First-principles data

amorphous In-Ga-Zn oxide (In:Ga:Zn = 4:2:3), O atom (bonded to 3 In and 1 Ga; 3.83 Å from the defect) at an O vacancy holding two H (charge +2; as one H on metal and a hydroxyl; the missing O was bonded to 4 In; nearest metals In at 2.1 Å, In at 2.3 Å, In at 2.6 Å, In at 2.6 Å and In at 3.3 Å) by LAK on r2SCAN geometries (remark: such values missed their lab check; a learned potential made the glass) => ¹⁷O NMR quadrupolar coupling parameter C_Q -2.36 MHz
In-Ga-Zn oxide (amorphous, 2:1:2 metal atomic ratio), O atom (bonded to 3 In at 2.11 to 2.15 Å), defect-free, quenched sample 1 by LAK on r2SCAN geometries (remark: such values missed their lab check; a learned potential made the glass) => ¹⁷O NMR quadrupolar coupling parameter C_Q 3.93 MHz
amorphous InGaZnO<sub>4</sub>, O atom (bonded to 2 In and 1 Ga; 2.86 Å from the defect) at an O vacancy holding two H (charge +2; as one H on metal and a hydroxyl; the missing O was bonded to 3 In and 1 Zn; nearest metals Zn at 1.7 Å, In at 2.2 Å, In at 2.3 Å, In at 2.5 Å and Zn at 3.0 Å) by r2SCAN meta-GGA (remark: such values missed their lab check; a learned potential made the glass) => ¹⁷O NMR quadrupolar coupling parameter C_Q 5.79 MHz, quadrupolar asymmetry 0.44
amorphous oxide of In and Ga in the atomic ratio 1:1, O atom (of a hydroxyl; neighbours Ga at 1.89 Å (which has 4 O), In at 2.30 Å (6 O), In at 2.46 Å (5 O); H at 0.980 Å; 0.98 Å from the defect) at interstitial H (charge -1; as a hydroxyl; nearest metals Ga at 2.4 Å, In at 2.6 Å, In at 2.7 Å, Ga at 2.8 Å and Ga at 2.9 Å) by HSE06 on r2SCAN geometries (remark: such values missed their lab check; a learned potential made the glass; the structure isn't a minimum in HSE06; metals trap two of the electrons, and in HSE06 such forms are almost never as stable as charge +1; includes a lasting rearrangement of the glass; the sign means little, as η is near 1) => ¹⁷O NMR quadrupolar coupling parameter C_Q -5.02 MHz, quadrupolar asymmetry 0.93